Computed values

At the vdW-DF-cx level, Mg2Cd3Hg3Se8 (P222) shows a calculated smallest direct gap of 0.513 eV.
At the GW (G₀W₀@PBE) level, anatase-type SnO2 shows a calculated smallest direct gap of 3.878 eV. Measurements on SnO2 (P42/mnm) find a band gap of 3.6 eV (n-type).